Computed values

According to DFT-HSE06, O on N's site next to interstitial H in wurtzite GaN (P63mc) (in its lowest form at each charge) (remark: the pair may not be bound; not checked against measurements) has a formation enthalpy change ΔH_f of the defect (q = +2, E_F = E_VBM) at -1.5% hydrostatic volumetric strain of 100 meV, a formation enthalpy change ΔH_f of the defect (q = +2, E_F = E_VBM) at +1.5% hydrostatic volumetric strain of -101 meV, a strain-induced shift in formation energy under -2% in-plane biaxial strain on (001), q = +2, E_F = E_VBM of 296 meV, a strain-induced shift in formation energy under +2% in-plane biaxial strain on (001), q = +2, E_F = E_VBM of -68 meV, a change in defect formation energy at -1% strain under uniaxial stress along [100] for charge state +2, most favorable orientation, Fermi level at the VBM of 104 meV and a change in defect formation energy at +1% strain under uniaxial stress along [100] for charge state +2, most favorable orientation, Fermi level at the VBM of -12 meV.
According to DFT-HSE06, Al-site Na (NaAl) in alpha-alumina (R-3c) (ground-state structure at each charge state q) (remark: not checked against measurements) has a formation enthalpy change ΔH_f of the defect (q = -2, E_F = E_VBM) at -1.5% hydrostatic volumetric strain of 239 meV, a formation enthalpy change ΔH_f of the defect (q = -2, E_F = E_VBM) at +1.5% hydrostatic volumetric strain of -239 meV, a strain-induced shift in formation energy under -2% in-plane biaxial strain on (001), q = -2, E_F = E_VBM of 418 meV, a strain-induced shift in formation energy under +2% in-plane biaxial strain on (001), q = -2, E_F = E_VBM of -882 meV, a change in defect formation energy at -1% strain under uniaxial stress along [100] for charge state -2, most favorable orientation, Fermi level at the VBM of 72 meV and a change in defect formation energy at +1% strain under uniaxial stress along [100] for charge state -2, most favorable orientation, Fermi level at the VBM of -157 meV.